First-principles data

Formula  Space group  observed  Theory  Result
Ba9 Ga4  I4/m  -  r2SCAN  log moment slope with log volume 6.86; hydrostatic bulk modulus 16.4 GPa
Cu1 Hf3 Sb2 Zr3  P-62m  -  r2SCAN  interband ε2 (0.5 eV) 32; interband ε2 (0.75 eV) 32; interband ε2 (1 eV) 30; interband ε2 (1.25 eV) 29; interband ε2 (1.5 eV) 27; interband ε2 (2 eV) 20
O24 P6 Sb5  P1  -  r2SCAN  magnetisation 0.023 T
orthorhombic KCaF3  Pnma  band gap = 10.86 eV  r²SCAN+SOC  r2SCAN gap with the coupling 7.66 eV